Crystal, Symmetry, Case, Functional, Result
rhombohedral BaBiO3, -, "uniaxial [0001] strain of -3%, laterally clamped", CHGNet 0.3.0 (machine-learned potential), strain energy 5.972 meV per atom; uniaxial tensile stress (negative in compression) -3.926 GPa
N2 Ta1 Ti2 V1, P4mm, "-1.5% (100) biaxial strain, out-of-plane dimension fixed", PET-OMat-S (machine-learned potential), strain energy 8.265 meV per atom; avg. in-plane stress (+ = tension) -7.342 GPa
Pd8 Te1, I4/mmm, +2.25% uniaxial deformation along [110], GFN1-xTB (tight binding), strain energy 0.062 meV per atom; uniaxial tensile stress (negative in compression) 0.283 GPa
Ba2 O10 P2 U1, C2/m, "(100) biaxial strain, ε = +2.25%", PET-MAD-S 1.6 (machine-learned potential), strain energy 4.056 meV per atom; avg. in-plane stress (+ = tension) 1.756 GPa
F6 Ga1 Tl1, R-3, "(0001) biaxial strain, ε = +3%", PET-OMAD-S+D3(BJ) (machine-learned potential), strain energy 2.360 meV per atom; avg. in-plane stress (+ = tension) 0.896 GPa
Cd3 Mg2 O6 Zn1, P2/m, "uniaxial [010] strain of -1.5%, laterally clamped", r²SCAN, strain energy 2.199 meV per atom; uniaxial tensile stress (negative in compression) -3.683 GPa
O8 V2 Zn3, R-3m, "(0001) biaxial strain, ε = +2%", r²SCAN, strain energy 5.730 meV per atom; avg. in-plane stress (+ = tension) 4.050 GPa
CdI2-type SiS2, -, +6.75% shear deformation between [0001] and [1-100], rev-vdW-DF2, strain energy 2.307 meV per atom; shear stress τ 0.505 GPa
H6 Mg2 Ru1, Fm-3m, -2% uniaxial deformation along [111], r²SCAN, strain energy 1.513 meV per atom; uniaxial tensile stress (negative in compression) -2.861 GPa
Hg4Zn4SeSTe6, P1, +1.2% biaxial strain in the (001) plane, GGA-PBEsol, strain energy 1.945 meV per atom; avg. in-plane stress (+ = tension) 0.930 GPa
Ge1 O10 Sc4 Si1, I-4m2, +3% shear deformation between [110] and [001], PET-OMat-S+D3(BJ) (machine-learned potential), strain energy 2.825 meV per atom; shear stress τ 2.359 GPa
B1 CdO, -, "(001) biaxial strain, ε = +1%", PET-OMat-S (machine-learned potential), strain energy 1.284 meV per atom; avg. in-plane stress (+ = tension) 1.495 GPa
WC-type MoC, -, +5.4% shear deformation between [0001] and [11-20], PET-OMAD-S (machine-learned potential), strain energy 19.88 meV per atom; shear stress τ 11.73 GPa
Cu2 Ge1 S4 Sr1, P3221, "uniaxial [11-20] strain of +4.5%, laterally clamped", r²SCAN, strain energy 12.42 meV per atom; uniaxial tensile stress (negative in compression) 4.274 GPa
Sn5STe4, R-3m, +1% biaxial strain in the (10-10) plane, GAM, strain energy -5.227 meV per atom; avg. in-plane stress (+ = tension) 0.234 GPa
Ga4 In1 P4 Sb1, Imm2, "(001) biaxial strain, ε = +1%", PET-MAD-S 1.6+D3(BJ) (machine-learned potential), strain energy 1.498 meV per atom; avg. in-plane stress (+ = tension) 1.043 GPa